Computed values

- In3Se4 (R-3m): TM D(E) averaged from about 0.4 eV below to about 0.4 eV above EF 0.183 states/eV per atom
- B2 CoFe (Pm-3m): r2SCAN+rVV10 D(E) averaged from about 0.4 eV below to about 0.4 eV above EF 0.427 states/eV per atom, spin polarization near the Fermi level -39.96 %, largest local spin magnetic moment μ_spin 3.098 μ_B; vs measured: ordered moment = 3 μB (CuZn type, for Fe, ordered state)